DFT results

compound; symmetry; system; functional; remark; formation energy [eV]
CaPt2In7; I4/mmm; neutral In vacancy (12-fold site), 30-atom cell, from the pure elements; r2SCAN+SOC; doubtful: it includes the strain energy of another functional's geometry; 1.20
ordered Sn0.5Ge1.5SiN4; C2/m; neutral point defect Vac(Ge) (6-fold site), pure-element reservoirs, 28-atom supercell; DFT-PBEsol; -; 6.78
TaRu5Al4; P4/mmm; neutral point defect Al(Ta), pure-element reservoirs, 40-atom supercell; DFT-PBEsol; -; -0.48
FeNiAs; P31m; neutral point defect H(i), pure-element reservoirs, 27-atom supercell; DFT (r2SCAN); not the ground state; 0.72
ZnGa2SnO6; P-3m1; neutral point defect Sn(Ga), pure-element reservoirs, 40-atom supercell; PBEsol+D3(BJ); doubtful: it includes the strain energy of another functional's geometry; 1.75
Ti3Mo3Ge2Si; P31m; neutral point defect Vac(Mo), pure-element reservoirs, 27-atom supercell; DFT (r2SCAN); -; 1.50
TiCoPdGa; I-4m2; neutral Ti-on-Pd antisite, 32-atom cell, from the pure elements; DFT-PBEsol; -; 0.87
MgCo; Fd-3m; neutral Co-on-Mg antisite, 24-atom cell, Co-rich; DFT-PBEsol; -; 0.69
Mg6SiO8; Fm-3m; neutral point defect Vac(O) (6-fold site), pure-element reservoirs, 60-atom supercell; hybrid DFT (HSE06); doubtful: it includes the strain energy of another functional's geometry; 7.08
V5Ga2C3; R-3m; neutral V-on-Ga antisite, 40-atom cell, from the pure elements; BEEF-vdW; doubtful: it includes the strain energy of another functional's geometry; 1.08
ordered Cd0.625Zn0.375Se; P3m1; neutral point defect Vac(Se) (site 1 of 8), pure-element reservoirs, 48-atom supercell; SevenNet-l3i5 (machine-learned potential); doubtful: this method may have relaxed the cell to another structure than the given one; 2.45
Mg4Ga2N; I41/amd; neutral point defect N(i), pure-element reservoirs, 28-atom supercell; DFT (r2SCAN); -; -0.44
Au9AgIn2; P4/mmm; neutral point defect In(i), pure-element reservoirs, 24-atom supercell; DFT (r2SCAN); -; 3.39
ordered La3AsSe0.5S1.5; C2/m; neutral point defect Vac(La) (next to 2 As, 3 S and 1 Se), pure-element reservoirs, 36-atom supercell; DFT-PBEsol; -; 3.51
Ge3Si11; Cm; neutral point defect Si(Ge) (site 3 of 3), Si-rich limit, 28-atom supercell; DFT (LDA); doubtful: it includes the strain energy of another functional's geometry; 0.05
MoIr2Co; I4/mmm; neutral point defect Co(Mo), pure-element reservoirs, 32-atom supercell; DFT-PBEsol; -; 1.11
MgNiF5; C2/c; neutral O interstitial, 28-atom cell, from the pure elements; DFT (r2SCAN); not the ground state; 2.34
Na2PbGeSe4; Cm; neutral Pb-on-Se antisite (site 2 of 3), 32-atom cell, from the pure elements; DFT-PBEsol; -; 2.19
Ca2PtGe2; C2/m; neutral Ca vacancy (8-fold site), 30-atom cell, from the pure elements; DFT (r2SCAN); -; 3.13
HfPtTe4; P-3m1; neutral point defect Hf(Te) (next to 3 Hf), pure-element reservoirs, 24-atom supercell; rev-vdW-DF2; doubtful: it includes the strain energy of another functional's geometry; 3.81
Ca2RuIr3Si4; P-4m2; neutral Ru vacancy, 40-atom cell, from the pure elements; DFT-PBEsol; -; 1.74
Nb2Rh2InSb; I-42d; neutral point defect Rh(Sb), pure-element reservoirs, 24-atom supercell; SOGGA; doubtful: it includes the strain energy of another functional's geometry; 4.18
Sc3Rh2PdGa3; P31m; neutral point defect Vac(Ga), pure-element reservoirs, 27-atom supercell; DFT-PBEsol; -; 2.12
Hf3Se2Te4; P3m1; neutral point defect Vac(Se) (site 1 of 2), pure-element reservoirs, 36-atom supercell; r2SCAN+D3(BJ); -; 4.61